DFT results

When Lu2SnO4 (P-1) is calculated with r²SCAN+rVV10, the density is 8.26 g/cc, the formation energy ΔEcp relative to the most competing phases is 113 meV atom⁻¹ and the cohesive energy of the solid is 6.55 eV atom⁻¹. When Ruddlesden-Popper Sr3Mo2O7 (#139) is calculated with r2SCAN meta-GGA, the density is 5.79 g/cc, the formation energy ΔEcp relative to the most competing phases is 0 meV atom⁻¹, the cohesive energy of the solid is 5.75 eV atom⁻¹ and the electronic DOS g(EF) is 0.35 per eV per atom. We ran r2SCAN meta-GGA on Pa2ZnSi2 (#127) and found that its density is 9.89 g/cc, its formation energy ΔEcp relative to the most competing phases is 49 meV atom⁻¹, its cohesive energy of the solid is 5.10 eV atom⁻¹ and its electronic DOS g(EF) is 1.11 per eV per atom. When GaHfSbO6 (#14) (spin polarisation off) is calculated with r²SCAN+rVV10, the density is 7.82 g/cc and the cohesive energy of the solid is 5.80 eV atom⁻¹. We ran r²SCAN+rVV10 on RuSiO5 (#12) and found that its density is 3.64 g/cc, its formation energy ΔEcp relative to the most competing phases is 68 meV atom⁻¹ and its cohesive energy of the solid is 5.46 eV atom⁻¹. When SrMg2O3 (#12) is calculated with r2SCAN meta-GGA, the density is 4.02 g/cc, the formation energy ΔEcp relative to the most competing phases is 294 meV atom⁻¹ and the cohesive energy of the solid is 4.97 eV atom⁻¹. We ran r²SCAN+rVV10 on Th2COTe (#156) and found that its density is 9.26 g/cc, its formation energy ΔEcp relative to the most competing phases is 49 meV atom⁻¹ and its cohesive energy of the solid is 7.15 eV atom⁻¹. When SrY2NiO5 (#33) is calculated with r²SCAN+U, the density is 5.63 g/cc and the formation energy ΔEcp relative to the most competing phases is 34 meV atom⁻¹. We ran r2SCAN meta-GGA on WRuIr2Pt (#129) and found that its density is 19.66 g/cc, its formation energy ΔEcp relative to the most competing phases is 164 meV atom⁻¹, its cohesive energy of the solid is 6.98 eV atom⁻¹ and its electronic DOS g(EF) is 0.72 per eV per atom. We ran r2SCAN meta-GGA on lanthanum trialuminide (#189) and found that its density is 3.96 g/cc, its cohesive energy of the solid is 4.13 eV atom⁻¹ and its electronic DOS g(EF) is 0.307 per eV per atom. When LaAl3 (P63/mmc) is measured, the density is 4.12 g/cm³ (X-ray density). When YBiS3 (#12) is calculated with r2SCAN meta-GGA, the density is 4.81 g/cc and the cohesive energy of the solid is 4.44 eV atom⁻¹. We ran r²SCAN+rVV10 on Cs3In5Ga4 (#119) and found that its density is 5.68 g/cc, its formation energy ΔEcp relative to the most competing phases is -1 meV atom⁻¹ and its cohesive energy of the solid is 2.57 eV atom⁻¹. We ran r²SCAN+U on molybdenum dioxide (#141) and found that its density is 5.47 g/cc and its electronic DOS g(EF) is 0.171 per eV per atom. As measured, MoO2 (rutile-type) has a density of 6.47 g/cm³. We ran r²SCAN+rVV10 on Ti2PN (#166) and found that its density is 4.78 g/cc, its formation energy ΔEcp relative to the most competing phases is 180 meV atom⁻¹, its cohesive energy of the solid is 6.04 eV atom⁻¹ and its electronic DOS g(EF) is 0.37 per eV per atom. We ran r2SCAN meta-GGA on Ti2TaC2 (#166) and found that its density is 8.09 g/cc, its formation energy ΔEcp relative to the most competing phases is 64 meV atom⁻¹, its cohesive energy of the solid is 7.32 eV atom⁻¹ and its electronic DOS g(EF) is 0.43 per eV per atom. We ran r2SCAN meta-GGA on Ba5CAs2 (#5) and found that its density is 4.46 g/cc, its formation energy ΔEcp relative to the most competing phases is 31 meV atom⁻¹, its cohesive energy of the solid is 3.79 eV atom⁻¹ and its electronic DOS g(EF) is 0.26 per eV per atom.